Calculated properties

Crystal	Case	Method	Remark	Result
CF₄ on an initially clean (111) surface of Cu₂O	coverage 0.81 per nm², intact	r²SCAN+rVV10	the surface is metastable, as it has a lower form	shortest nonbonded F···Cu distance between adsorbate F and surface Cu 2.90 Å; largest change in C-F bond length on adsorption 0.010 Å
PF5 adsorbed on bare Cu(111)	coverage 1.14 per nm², intact	r²SCAN+rVV10	-	shortest nonbonded F···Cu distance between adsorbate F and surface Cu 3.05 Å; largest change in P-F bond length on adsorption 0.007 Å